Task: estimate the PBEsol result for AlZn₂Hg₃ (space group Cmmm, orthorhombic).
Answer: lowest optical phonon at the zone centre (negative if imaginary) 19.59 cm⁻¹

Task: estimate the r2SCAN result for Mo₇Ti (space group P4/mmm, tetragonal) (biaxially strained by -2% in the (001) plane).
Answer: lowest optical phonon at the zone centre (negative if imaginary) 157.7 cm⁻¹